DFT results

According to GFN1-xTB (tight binding), intermetallic Pd7Al (space group I4/mmm, no. 139) ((001)-plane biaxial strain: +1.6%) has a V/N of 15.5 Å³ per atom.

At the MEAM (force field) level, intermetallic Co4Fe3Ni (space group P-4m2, no. 115) (at 6 gigapascals) shows a V/N of 11.1 Å³ per atom.

At the PBEsol+SOC level, KBe4As3 (potassium beryllium arsenide) (space group P4/mmm, no. 123) (remark: doubtful: the gap is so narrow that the bands may be inverted) shows an electron band mass of 0.40 m_0.

At the MACE-MPA-0 (machine-learned potential) level, ordered Ge0.5Si0.5O2 (space group Cmmm, no. 65) shows a shear modulus (VRH average) of 166.9 GPa, a Young's modulus (Voigt–Reuss–Hill average) of 408.4 GPa, a Poisson's ratio from the Hill-averaged bulk and shear moduli of 0.223, a v_L (polycrystal) of 9.547 km/s, a transverse elastic wave velocity in the polycrystal of 5.700 km/s and a Debye temperature Θ_D from the average sound velocity of 907.3 K.